Computed values

Within HSEsol, a free-standing 2D crystal of Ge1 Pb1 Se4 Sn2 (remark: doubtful: it includes the strain energy of another functional's geometry) is found to have a mixing energy relative to isostructural SnGeSe$_{2}$ and SnPbSe$_{2}$ sheets of -0.732 meV per atom.
Within HSEsol, a free-standing 2D crystal of Ge3 Pb1 Se8 Sn4 (remark: doubtful: it includes the strain energy of another functional's geometry) is found to have a mixing energy relative to isostructural SnGeSe$_{2}$ and SnPbSe$_{2}$ sheets of -1.320 meV per atom.